Calculated properties

Compound, Symmetry, System, Method, Result
Ag6TiZr2Hf3, "Cmm2, orthorhombic", -, r²SCAN, formation energy -0.09 eV per atom
strontium nitride hydride (Sr2NH), "Fd-3m, cubic", -, r2SCANh, "calculated direct gap E_g,dir 2.524 eV"
SnS3, "P4/nmm, tetragonal", -, PET-OMAD-S (machine-learned potential), average volume per atom 21.0 Å^3/atom
Cu4CoNb, "F-43m, cubic", -1.5% biaxial strain in the (001) plane, BEEF-vdW, average volume per atom 12.7 Å^3/atom
Ni4PdCoPt2Si4, "Fmm2, orthorhombic", -, LDA, mean density of states in a window of roughly ±0.4 eV centred on E_F 0.400 states/eV per atom
AgNi7, "Fm-3m, cubic", -, PET-OMat-S (machine-learned potential), average volume per atom 11.6 Å^3/atom
Mo3Ti5, "P4/mmm, tetragonal", -1.5% uniaxial strain along [001], LAK, mean density of states in a window of roughly ±0.2 eV centred on E_F 1.462 states/eV per atom
EuZnBi, P63/mmc, -, r²SCAN, formation energy -0.54 eV per atom
CO2, P42/mnm, at 1 GPa, DD-RSH-CAM, calculated bandgap 12.18 eV
Sc6SnTe10, "R-3m, rhombohedral", +3% biaxial strain in the (0001) plane, LDA, "calculated direct gap E_g,dir 0.646 eV"
PtTiO4, "Imm2, orthorhombic", -, r2SCAN+D3(BJ), formation energy -1.99 eV per atom
Pt6IrFe, "I4/mmm, tetragonal", -, LDA, average volume per atom 14.2 Å^3/atom